## 4H-silicon carbide, scandium-boron pair (Sc_Si–B_Si), lowest formation energy configuration for each q
DFT (r2SCAN) results
remark: not checked against measurements
lowest principal value of the elastic dipole (positive if it expands the crystal) (charge 0): -12.4 eV
middle principal value of the elastic dipole (positive if it expands the crystal) (charge 0): 1.0 eV
highest principal value of the elastic dipole (positive if it expands the crystal) (charge 0): 11.3 eV

## quartz (silica) in P3221, trigonal, copper-zirconium pair (Cu_i–Zr_Si), lowest formation energy configuration for each q
DFT (r2SCAN) results
remark: not checked against measurements
lowest principal value of the elastic dipole (positive if it expands the crystal) (charge +1, Fermi level at the valence band top): 1.5 eV
middle principal value of the elastic dipole (positive if it expands the crystal) (charge +1, Fermi level at the valence band top): 5.5 eV
highest principal value of the elastic dipole (positive if it expands the crystal) (charge +1, Fermi level at the valence band top): 12.2 eV

## wurtzite gallium nitride in P63mc, hexagonal, hydrogen-iron pair (H_i–Fe_Ga), lowest formation energy configuration for each q
DD-r2SCAN results
remark: not checked against measurements
lowest principal value of the elastic dipole (positive if it expands the crystal) (charge +1, Fermi level at the valence band top): 7.1 eV
middle principal value of the elastic dipole (positive if it expands the crystal) (charge +1, Fermi level at the valence band top): 10.5 eV
highest principal value of the elastic dipole (positive if it expands the crystal) (charge +1, Fermi level at the valence band top): 10.5 eV

## wurtzite aluminum nitride, yttrium-scandium pair (Y_Al–Sc_Al), lowest formation energy configuration for each q
DD-r2SCAN results
remark: not checked against measurements
lowest principal value of the elastic dipole (positive if it expands the crystal) (charge -1, Fermi level at the valence band top): 21.6 eV
middle principal value of the elastic dipole (positive if it expands the crystal) (charge -1, Fermi level at the valence band top): 34.5 eV
highest principal value of the elastic dipole (positive if it expands the crystal) (charge -1, Fermi level at the valence band top): 37.7 eV